Simulation summary

r2SCAN on HSE06 geometries run on hexagonal La2O3 [P-3m1, no. 164], vacancy-vacancy pair (Va_O–Va_O), charge +1, spin 1/2, on the O site with 6 La at a mean 2.73 Å and the O site with 4 La at a mean 2.39 Å, about Cs symmetry, nucleus: La with 6 O at 2.35 to 2.71 Å, with the most spin (remark: hardly checked against measurements for such a metal; the orbital term is left out, and may be large; the isotropic part lacks core polarization) finished: isotropic ¹³⁹La hyperfine coupling a = 235 MHz, axial ¹³⁹La hyperfine coupling b (A∥ = a + 2b) = 23.1 MHz